First-principles data

Within r2SCAN+rVV10, the (101) facet of AlNaK2P2 (space group No. 72) (terminated by P over K2NaAl) is found to have a surface energy of 0.60 J/m². The (01-12) facet of Al3PtHf2 (space group No. 166) (terminated by a half layer of Al over Hf) was studied in DFT (r2SCAN), where its surface energy equals 2.12 J/m². Within r2SCAN+U, the (011) surface of BaMn2O3 (space group Immm) (ending in half a plane of Ba over O) is found to have a surface energy of 0.84 J/m². The (100) facet of cubic Laves phase Pt2Eu (terminated by a half layer of Eu over 2 Pt) was studied in DFT (r2SCAN), where its surface energy equals 1.38 J/m². The (001) facet of UPr2Se5 (space group No. 62) (terminated by Se over 3 Se) was studied in r2SCAN+rVV10, where its surface energy equals 0.61 J/m². Within DFT (r2SCAN), the (10-11) facet of Zn2MgN2 (space group No. 164) (terminated by Zn over N) is found to have a surface energy of 1.13 J/m². Within r2SCAN+rVV10, the (100) facet of IrAsS4 (space group No. 12) (terminated by S over S and IrAs) is found to have a surface energy of 0.18 J/m². The (10-10) facet of PbYb2 (space group No. 194) (terminated by YbPb over 2 Yb) was studied in DFT (r2SCAN), where its surface energy equals 0.99 J/m². The (100) facet of WRb2S4 (space group No. 62) (terminated by S over Rb) was studied in r2SCAN+rVV10, where its surface energy equals 0.27 J/m². The (101) facet of SrBa2BN3 (space group No. 123) (terminated by a half layer of Sr over Ba) was studied in DFT (r2SCAN) (remark: The ionisation energy lies outside the usual range, so it may be wrong), where its surface energy equals 0.71 J/m². Within r2SCAN+U, the (121) facet of CrScO3 (space group No. 62) (terminated by O over 2 O, O, O, Sc and Sc) is found to have a surface energy of 1.68 J/m². Within DFT (r2SCAN), the (0001) surface of K2Pb(OH)6 (space group R-3) (ending in 3 H over 3 O) is found to have a surface energy of 0.22 J/m². Within DFT (r2SCAN), the (010) facet of ZnRb2H4 (space group No. 62) (terminated by H over Rb2ZnH2) is found to have a surface energy of 0.27 J/m². The (10-12) facet of Cu2ZrP2 (space group No. 164) (terminated by P over Cu) was studied in DFT (r2SCAN), where its surface energy equals 0.89 J/m². Within DFT (r2SCAN), the (10-10) facet of RhSc6Te2 (space group No. 189) (terminated by Sc over Te) is found to have a surface energy of 0.77 J/m². Within DFT (r2SCAN), the (111) surface of Sr3Pt2O6 (space group C2/c) (ending in Sr over Sr and 2 O) is found to have a surface energy of 0.89 J/m². Within DFT (r2SCAN), the (101) facet of Rh2CaP2 (space group No. 139) (terminated by P over Rh) is found to have a surface energy of 0.98 J/m². Within DFT (r2SCAN), the (102) facet of AlBaGeF (space group No. 129) (terminated by AlF over BaGe) is found to have a surface energy of 0.55 J/m². Within DFT (r2SCAN), the (010) facet of β-WP2 (terminated by P over W) is found to have a surface energy of 1.54 J/m². Within DFT (r2SCAN), the (112) facet of CuPt3Y2Si4 (space group No. 115) (terminated by PtSi over Y2PtCuSi2) is found to have a surface energy of 1.37 J/m². Within DFT (r2SCAN), the (100) surface of Au2TiAl (space group Fm-3m) (ending in half a plane of Au over TiAl) is found to have a surface energy of 1.71 J/m². The (11-1) facet of HfGe2O6 (space group No. 15) (terminated by O over Ge) was studied in DFT (r2SCAN), where its surface energy equals 0.89 J/m². Within r2SCAN+U, the (11-1) facet of WSi2O6 (space group No. 15) (terminated by O over Si) is found to have a surface energy of 0.95 J/m². Within DFT (r2SCAN), the (101) surface of SrCuSF (space group P4/nmm) (ending in S over CuF) is found to have a surface energy of 0.66 J/m².